When interstitial H (charge -1) in amorphous ternary oxide containing indium and gallium in a mole ratio of 1 to 2 is calculated with r²SCAN (remark: not checked against measurements; a learned potential made the glass; with the core hole its sign may differ; some sites include a lasting rearrangement of the glass; most sites probably have a lower form), the scatter (1σ) of the initial-state O 1s binding-energy shift (among 32 sites, each averaged over the O within 4 Å of the defect, relative to the same atoms without it) is 0.10 eV.